A surface Ti atom (bonded to 5 O, and to Br of the adsorbate; 0.8 Å below the adsorbate-free surface's top heavy atom) beside intact adsorbed HBr on pristine (101) facet of anatase TiO2 (areal coverage of 0.86 per square nanometer) was studied in HSE06 ΔSCF on r2SCAN+rVV10 geometries (remark: its lab check passed, but had no case like this; its calibration, in a metal, may not carry over; at best metastable, as a reacted form is lower; less sure for a transition metal in a compound), where its E_B(Ti 2p3/2) (adsorbate-free surface E_vac = 0, calibrated to one experimental line) equals 463.56 eV.